Simulation summary

- AlCl₃ on 1 ML H-capped Si(110) (one H atop each top Si), molecularly adsorbed at 0.80 per nm²: ωB97M-V//r²SCAN+rVV10 (remark: not checked against measurements) E(adsorbate/surface) − E(surface) − ½E(Al₂Cl₆) 0.00 eV
- AlCl3 adsorbed on α-quartz SiO2(10-10) with 7.6 vicinal silanols per nm², molecularly adsorbed at 0.76 per nm²: rev-vdW-DF2//r²SCAN+rVV10 (remark: the same calculation in r2SCAN+rVV10 missed its lab check) E(adsorbate/surface) − E(surface) − ½E(Al₂Cl₆) -0.91 eV